Computed values

compound  symmetry  method  remark  result
MnNa2SiO4  Pc  r2SCAN+U  -  elastic constant (C11) 116 GPa; elastic constant (C12) 45.9 GPa; elastic constant (C13) 61.7 GPa; elastic constant (C22) 119 GPa; elastic constant (C23) 73.8 GPa; elastic constant (C33) 114 GPa
Al7Cu16Tm6  Fm-3m  DFT-r2SCAN  -  elastic constant (C11) 189 GPa; elastic constant (C12) 67.1 GPa; elastic constant (C44) 65.3 GPa
GaAl3N4  Pm  DFT-r2SCAN  -  elastic constant (C11) 397 GPa; elastic constant (C12) 101 GPa; elastic constant (C13) 102 GPa; elastic constant (C22) 397 GPa; elastic constant (C23) 137 GPa; elastic constant (C33) 395 GPa
C9H9N3O6RbS2V  P-1  r2SCAN+rVV10  -  elastic constant (C11) 23.5 GPa; elastic constant (C12) 13.1 GPa; elastic constant (C13) 13.8 GPa; elastic constant (C22) 25.8 GPa; elastic constant (C23) 11.8 GPa; elastic constant (C33) 38.4 GPa
In2ZnCu2S5  Cm  DFT-r2SCAN  -  elastic constant (C11) 123 GPa; elastic constant (C12) 39.7 GPa; elastic constant (C13) 58.2 GPa; elastic constant (C22) 124 GPa; elastic constant (C23) 60.2 GPa; elastic constant (C33) 102 GPa
CuBi5S8  C2  DFT-r2SCAN  -  elastic constant (C44) 14.2 GPa; elastic constant (C55) 25.1 GPa; elastic constant (C66) 36.4 GPa; elastic constant (C15) -7.5 GPa; elastic constant (C25) -3.5 GPa; elastic constant (C35) -4.6 GPa
SnCu2S2  Pm  DFT-r2SCAN  -  elastic constant (C44) 10.8 GPa; elastic constant (C55) 20.5 GPa; elastic constant (C66) 9.6 GPa; elastic constant (C15) 0.0 GPa; elastic constant (C25) -2.4 GPa; elastic constant (C35) -4.5 GPa
TbTaO4  C2/c  DFT-r2SCAN  -  elastic constant (C11) 291 GPa; elastic constant (C12) 85.5 GPa; elastic constant (C13) 151 GPa; elastic constant (C22) 247 GPa; elastic constant (C23) 104 GPa; elastic constant (C33) 301 GPa
Ru2VNb5  I4/mmm  DFT-r2SCAN  -  elastic constant (C11) 392 GPa; elastic constant (C12) 129 GPa; elastic constant (C13) 135 GPa; elastic constant (C33) 388 GPa; elastic constant (C44) 61.9 GPa; elastic constant (C66) 56.6 GPa
LaVO4  P21/c  DFT-r2SCAN  -  elastic constant (C11) 223 GPa; elastic constant (C12) 58.1 GPa; elastic constant (C13) 62.7 GPa; elastic constant (C22) 190 GPa; elastic constant (C23) 68.7 GPa; elastic constant (C33) 162 GPa
MnTaSi  Pnma  DFT-r2SCAN  -  elastic constant (C11) 375 GPa; elastic constant (C12) 180 GPa; elastic constant (C13) 102 GPa; elastic constant (C22) 306 GPa; elastic constant (C23) 137 GPa; elastic constant (C33) 373 GPa
Ta2CrSe4  C2/m  DFT-r2SCAN  -  elastic constant (C11) 144 GPa; elastic constant (C12) 42.5 GPa; elastic constant (C13) 34.7 GPa; elastic constant (C22) 162 GPa; elastic constant (C23) 59.7 GPa; elastic constant (C33) 170 GPa
Zn3ZrY  Cmcm  DFT-r2SCAN  -  elastic constant (C44) 59.7 GPa; elastic constant (C55) 64.6 GPa; elastic constant (C66) 37.0 GPa
Ag2GaAl  Pmm2  DFT-r2SCAN  -  elastic constant (C44) 42.9 GPa; elastic constant (C55) 33.3 GPa; elastic constant (C66) 27.9 GPa
Rb2HAsO4·2H2O  P2_1/c  DFT-r2SCAN  -  elastic constant (C44) 8.2 GPa; elastic constant (C55) 15.8 GPa; elastic constant (C66) 0.2 GPa; elastic constant (C15) 7.6 GPa; elastic constant (C25) -2.9 GPa; elastic constant (C35) 8.3 GPa
Y2Zn5Ga  Cmcm  DFT-r2SCAN  -  elastic constant (C44) 23.9 GPa; elastic constant (C55) 54.6 GPa; elastic constant (C66) 49.8 GPa
NbMnLaBaO6  P1  r2SCAN+U  -  elastic constant (C45) -4.0 GPa; elastic constant (C46) 1.5 GPa; elastic constant (C56) -10.0 GPa
ScFe3Ge2  P63/mmc  DFT-r2SCAN  -  elastic constant (C11) 207 GPa; elastic constant (C12) 124 GPa; elastic constant (C13) 50.6 GPa; elastic constant (C33) 153 GPa; elastic constant (C44) 67.7 GPa
CrMgTeO6  P-31c  DFT-r2SCAN  -  elastic constant (C11) 318 GPa; elastic constant (C12) 136 GPa; elastic constant (C13) 120 GPa; elastic constant (C33) 286 GPa; elastic constant (C44) 148 GPa; elastic constant (C15) -20.7 GPa
In2ZnPd2  Immm  DFT-r2SCAN  -  elastic constant (C44) 30.7 GPa; elastic constant (C55) 24.7 GPa; elastic constant (C66) 47.8 GPa
Ga3Zn4  Immm  DFT-r2SCAN  elastically unstable  elastic constant (C11) 98.8 GPa; elastic constant (C12) 44.3 GPa; elastic constant (C13) 80.6 GPa; elastic constant (C22) 151 GPa; elastic constant (C23) 49.9 GPa; elastic constant (C33) 79.8 GPa
Al3PtPd3Ge  R3  DFT-r2SCAN  -  elastic constant (C11) 258 GPa; elastic constant (C12) 119 GPa; elastic constant (C13) 128 GPa; elastic constant (C33) 280 GPa; elastic constant (C44) 69.2 GPa; elastic constant (C14) 6.4 GPa
Mg3Pd5  Cmmm  DFT-r2SCAN  -  elastic constant (C44) 54.2 GPa; elastic constant (C55) 66.9 GPa; elastic constant (C66) 76.4 GPa
AlZr2N  R-3m  DFT-r2SCAN  -  elastic constant (C11) 283 GPa; elastic constant (C12) 64.9 GPa; elastic constant (C13) 94.3 GPa; elastic constant (C33) 236 GPa; elastic constant (C44) 87.4 GPa; elastic constant (C14) 40.7 GPa
GeSiON2  P2_1  DFT-r2SCAN  -  elastic constant (C46) 33.7 GPa
MgWF6  R-3  r2SCAN+U  -  elastic constant (C11) 36.5 GPa; elastic constant (C12) -2.8 GPa; elastic constant (C13) 21.6 GPa; elastic constant (C33) 87.8 GPa; elastic constant (C44) 37.6 GPa; elastic constant (C14) -21.1 GPa
C14H8Cl4K2O5  C2/c  r2SCAN+rVV10  -  elastic constant (C46) 2.0 GPa
C6H16Ag2Br4N2  P2_1/c  r2SCAN+rVV10  -  elastic constant (C46) -0.6 GPa
spinel CdCr2Se4  Fd-3m  DFT-r2SCAN  -  elastic constant (C11) 97.4 GPa; elastic constant (C12) 61.0 GPa; elastic constant (C44) 37.5 GPa
CsCoS2O8  P-1  r2SCAN+U  -  elastic constant (C11) 74.3 GPa; elastic constant (C12) 10.0 GPa; elastic constant (C13) 18.6 GPa; elastic constant (C22) 71.3 GPa; elastic constant (C23) 19.9 GPa; elastic constant (C33) 37.9 GPa
Mg3Li12Si4  I-43d  DFT-r2SCAN  -  elastic constant (C11) 79.4 GPa; elastic constant (C12) 18.3 GPa; elastic constant (C44) 42.8 GPa
ZnCoCa  Cm  DFT-r2SCAN  -  elastic constant (C44) 57.5 GPa; elastic constant (C55) 21.8 GPa; elastic constant (C66) 20.6 GPa; elastic constant (C15) -1.8 GPa; elastic constant (C25) 7.5 GPa; elastic constant (C35) 3.4 GPa